Crystal & Space group & Case & Functional & Result \\
\hline
β-Ga2O3 & C2/m & Ca on Ga's site next to Sn on Ga's site, charge +1, spin 1/2, on the Ga site with 6 O at a mean 2.00 Å and the Ga site with 6 O at a mean 2.00 Å, about C1 symmetry, nucleus: Ga with 4 O at 1.81 to 1.90 Å, 1.9 Å from the atom with the most spin & DD-PBE0 on HSE06 geometries & ⁶⁹Ga quadrupolar coupling constant C$_{Q}$ 36.9 MHz; Voronoi atomic spin population ρ -0.005 electrons \\
hexagonal gallium mononitride & - & Mn at the Ga position next to Ge at the Ga position, charge 0, spin 5/2, about C1 symmetry, nucleus: Ga with 4 N at 1.91 to 1.96 Å, 3.18 Å from the atom with the most spin, the lower in isotropic coupling's size of 2 such & HSE06 hybrid DFT & ⁶⁹Ga quadrupolar coupling constant C$_{Q}$ -9.31 MHz; EFG asymmetry (V$_{xx}$ − V$_{yy}$)/V$_{zz}$ 0.32; Voronoi atomic spin population ρ 0.007 electrons; l = 0 projected spin population in the atom's PAW sphere 0.002 electrons; atomic p spin population ρ$_{p}$ (PAW sphere) 0.002 electrons; d-orbital spin population in the atom's PAW sphere 0.002 electrons \\